compound  symmetry  system  theory  remark  result
cubic ordered In0.25Al0.75P  P-43m, cubic  B interstitial, alloy with an ordered atomic arrangement  DFT-HSE06  a lower state may be missing; a charge may not be stable; this method missed its lab check on levels  0–0 transition energy for hole capture starting from charge state 0 1.72 eV; relaxation energy for hole capture in charge state 0 0.15 eV; ⟨ħω⟩ (h⁺ capture, initial q = 0) 55 meV; lower bound on the Huang–Rhys factor S for hole capture in charge state 0 2.7; classical hole capture barrier (q = 0) 4.11 eV; PL peak position for radiative hole capture by the 0 charge state 1.57 eV
clean Ga-adatom GaN(000-1)-(2×2) surface  -  neutral S atom on N's site, periodic surface cell, 1.05 nm²  r2SCAN+rVV10  the polar slab has an unscreened field; the reference has a trapped carrier, so it depends on that one's depth  Bader charge of the S atom (in the top atomic layer (a site that bears an adatom)) -1.01 e; Bader charge of the S atom (in the top atomic layer (a threefold site)) -0.95 e; net Bader charge on the S atom in the third atomic layer -1.05 e; sulfur Bader charge, fifth atomic layer -1.06 e
clean (0001) surface of β-Si3N4  -  surface Si atom (bonded to 3 N, and to N of the adsorbate; 0.2 Å below the adsorbate-free surface's top heavy atom) beside reacted SiH2(NEt2)2 (split into C8H21N2Si (on N and Si) and H (on Si)), surface coverage 0.67 nm⁻²  HSE06 ΔSCF on r2SCAN+rVV10 geometries  its lab check passed, but had no case like this; the surface is metastable, as it has a lower form; other products may be lower  E_B(Si 2p3/2) (adsorbate-free surface E_vac = 0, calibrated to one experimental line) 107.14 eV; Si 2p3/2 chemical shift referenced to the substrate's own Si 2p3/2 line 0.33 eV
dissociation of adsorbed HCHO into adsorbed CH2 and O on CH2CHCH2-precovered Rh(111) (3.0 CH2CHCH2 per nm²)  -  cell cross-section 1.01 nm^2  harmonic transition-state theory on rev-vdW-DF2  this method missed its lab check on clean surfaces' barriers  log10 k_fwd (s⁻¹) at 200 °C 1.9; log10 k_fwd (s⁻¹) at 300 °C 3.9; log10 k_fwd (s⁻¹) at 400 °C 5.4; log10 of the reverse rate constant in s⁻¹ at 300 °C, per site at unit coverages 1.1
wurtzite GaN  P63mc  As on N's site next to interstitial Li, charge +1  DFT-r2SCAN  -  2-atom average of the Ga net atomic charge (Bader) at 1.9 Å from the defect center 1.38 e; 2-atom average of the N net atomic charge (Bader) at 2.4 Å from the defect center -1.65 e; Bader partial charge q on one gallium atom lying 2.6 Å from the defect center 1.59 e; 2-atom average of the N net atomic charge (Bader) at 2.7 Å from the defect center -1.61 e; Bader partial charge q on one gallium atom lying 2.9 Å from the defect center 1.58 e; Bader partial charge q on one gallium atom lying 3.0 Å from the defect center 1.42 e
an intermediate of the gas-phase ligand exchange RhCl3 + BBr3 → RhBrCl2 + BBr2Cl  -  singlet, with both the old and the new bonds  PBE0-D3(BJ)//ωB97X-D3(BJ)  not checked against measurements; a ground state's spin is unsure  ΔH(298 K) relative to separated reactants -111.9 kJ/mol
gaseous Ag(MeCp)  -  name: (methylcyclopentadienyl)silver  ωB97M-V//ωB97X-D3(BJ)  -  cation relaxation energy (E_relaxed − E_neutral geometry) -0.38 eV
a Si vacancy near the interface of SiO2 on 4H-SiC(1-100)  -  5.5 Å into the 4H-SiC from interface 1, at a site bonded to 4 C  DFT-HSE06  one site in one model  net spin magnetic moment in charge state -2 2 μB; d_min(C–C) across the vacancy, q = -2 3.25 Å; largest atomic Hirshfeld spin population, on C, charge state -2 0.54 μB